Formula; Symmetry; System; Theory; Result
Ti3Ta6C7Br2; P3m1; no spin; r2SCAN+rVV10; volume 13 Å³/atom
Fe2CrVO6; R3; -; r2SCAN; formation energy -2.1 eV/atom